Calculated properties

ScInTe3 in Cmc21 was studied in G0W0 from r2SCAN, with spin-orbit coupling where it matters, averaged at 300 K, over all directions, where its mean hole mass by G0W0 equals 0.43 mₑ.

Within r²SCAN, Th6IrS4 in Cmcm is found to have a magnetic moment of 0.00 μB per atom.